- glassy InGaZnO<sub>4</sub>, O atom (bonded to 1 In, 1 Ga and 2 Zn; to 1 Ga and 2 Zn without the defect; 3.55 Å from the defect) at an O vacancy (charge +2; the missing O was bonded to 1 Ga and 3 Zn; nearest metals Zn at 2.1 Å, Zn at 2.1 Å, Ga at 2.1 Å, Zn at 2.3 Å and Ga at 3.1 Å): r2SCAN (remark: such values missed their lab check; a learned potential made the glass; the sign means little, as η is near 1) ¹⁷O quadrupolar coupling constant C_Q 1.75 MHz, η (EFG) 0.98